Calculated properties

When BaMgF2Cl2 in Cm is calculated with GGA-PBE, the unit cell dimension a is 18.82 angstrom, the b-axis lattice constant is 4.098 angstrom and the unit-cell edge length c is 6.943 angstrom.
When Co3NiB2 in Fmm2 is calculated with GGA-PBE, the unit cell dimension a is 4.197 angstrom, the b-axis lattice constant is 7.059 angstrom, the unit-cell edge length c is 7.026 angstrom, the ρ_calc is 8.203 g/cm3, the average nearest-neighbour interatomic distance is 2.120 angstrom and the minimum distance between any two atoms is 2.099 angstrom.
Experiment gives BN (P63mc) a = 2.55 Å (wurtzite, 300 K). We ran GGA-PBE on w-BN and found that its unit cell dimension a is 2.553 angstrom and its unit-cell edge length c is 4.222 angstrom.
We ran r²SCAN on Pb substituting for Sb (Pb_{Sb}) in geversite (PtSb2) (with 6.25% lead) and found that its unit cell dimension a is 6.518 angstrom, its mean dopant–neighbour distance over the 4 closest atoms is 2.795 angstrom and its ΔV_atom/V_atom is 0.791 %.
When Al substituting for Sn (Al_{Sn}) in ZrSnS4 in P3m1 (sublattice concentration 1/4) is calculated with r2SCAN+D3(BJ), the unit cell dimension a is 3.645 angstrom, the unit-cell edge length c is 11.53 angstrom, the mean dopant–neighbour distance over the 6 closest atoms is 2.456 angstrom and the ΔV_atom/V_atom is -3.717 %.
We ran GGA-PBE on P substituting for Ge (P_{Ge}) (site 1 of 4) in ordered Sn0.2Ge0.8 in C2/m (with 4.17% phosphorus) and found that its unit cell dimension a is 13.91 angstrom, its b-axis lattice constant is 4.219 angstrom, its unit-cell edge length c is 10.26 angstrom, its mean dopant–neighbour distance over the 4 closest atoms is 2.522 angstrom and its ΔV_atom/V_atom is 0.094 %.
Experimentally, BeSe (F-43m) has a = 5.139 Å (sphalerite, 298 K). We ran r²SCAN on zinc blende BeSe in F-43m and found that its unit cell dimension a is 5.168 angstrom.
We ran GGA-PBE on Mg substituting for Ti in HfZrTi2Si8 in Cm (1 in 4) and found that its unit cell dimension a is 7.313 angstrom, its b-axis lattice constant is 7.270 angstrom, its unit-cell edge length c is 7.342 angstrom, its mean dopant–neighbour distance over the 10 closest atoms is 2.736 angstrom and its ΔV_atom/V_atom is 1.666 %.
We ran r2SCAN+D3(BJ) on P substituting for S (P_{S}) (site 3 of 3) in ordered MoS1.5Se0.5 in P21/m (with 8.33% phosphorus) and found that its unit cell dimension a is 5.567 angstrom, its b-axis lattice constant is 3.217 angstrom, its unit-cell edge length c is 12.33 angstrom, its mean dopant–neighbour distance over the 3 closest atoms is 2.405 angstrom and its ΔV_atom/V_atom is -0.812 %.
When a sheet of CoCl2 is calculated with GGA-PBE, the unit cell dimension a is 3.548 angstrom, the b-axis lattice constant is 6.152 angstrom, the average nearest-neighbour interatomic distance is 2.442 angstrom, the thickness excluding van der Waals radii is 2.654 angstrom and the mean interatomic distance between chlorine and its 3 nearest neighbouring atoms is 2.442 angstrom.
When In substituting for Al (In_{Al}) (site 2 of 2) in ordered Sr0.5Ca0.5Al2Si2 in P2/m (with 12.5% indium) is calculated with GGA-PBE, the unit cell dimension a is 7.295 angstrom, the b-axis lattice constant is 4.217 angstrom, the unit-cell edge length c is 7.316 angstrom, the mean dopant–neighbour distance over the 4 closest atoms is 2.675 angstrom and the ΔV_atom/V_atom is 1.869 %.
When As substituting for Te (As_{Te}) (next to 3 Bi) in Bi3SbSe2Te4 in Cm (with 12.5% arsenic) is calculated with GGA-PBEsol, the unit cell dimension a is 19.96 angstrom, the b-axis lattice constant is 4.221 angstrom, the unit-cell edge length c is 7.298 angstrom, the mean dopant–neighbour distance over the 3 closest atoms is 2.848 angstrom and the ΔV_atom/V_atom is -3.000 %.
As measured, LiTiS2 (P-3m1) has a = 3.455, c = 6.195 Å. When O1-LiTiS2 is calculated with GGA-PBEsol, the unit cell dimension a is 3.388 angstrom, the unit-cell edge length c is 6.180 angstrom, the ρ_calc is 3.215 g/cm3, the average nearest-neighbour interatomic distance is 2.469 angstrom and the minimum distance between any two atoms is 2.445 angstrom.
We ran GGA-PBEsol on Ge substituting for Al (next to 6 Al, 4 Cu and 4 Ru) in Ru2Cu3Al5 in C2/m (10% Ge) and found that its unit cell dimension a is 12.63 angstrom, its b-axis lattice constant is 4.194 angstrom, its unit-cell edge length c is 5.102 angstrom, its mean dopant–neighbour distance over the 14 closest atoms is 2.738 angstrom and its ΔV_atom/V_atom is 0.258 %.
When BiSbTe3 in R3m is calculated with r2SCAN+D3(BJ), the unit cell dimension a is 4.337 angstrom, the unit-cell edge length c is 31.13 angstrom, the ρ_calc is 7.009 g/cm3, the average nearest-neighbour interatomic distance is 3.059 angstrom and the average interlayer spacing is 10.38 angstrom.
When S substituting for N (S_{N}) (next to 3 In and 3 Sc) in YScInN3 in P-3m1 (sublattice concentration 1/18) is calculated with GGA-PBEsol, the unit cell dimension a is 3.345 angstrom, the unit-cell edge length c is 16.11 angstrom, the mean dopant–neighbour distance over the 6 closest atoms is 2.541 angstrom and the ΔV_atom/V_atom is 2.741 %.